DFT results

RuFeTe4 in P2/m, #10, neutral vacancy on the Ru sublattice (VRu), 24 atoms per supercell / PBEsol+SOC (remark: doubtful: the moment doesn't fit the electron count, so bands are partly filled on this k-mesh) / net μ$_{spin}$ per cell: 1.377 Bohr magnetons / maximum local spin moment: 0.376 Bohr magnetons / largest single-atom μ$_{orb}$ (magnitude): 0.031 Bohr magnetons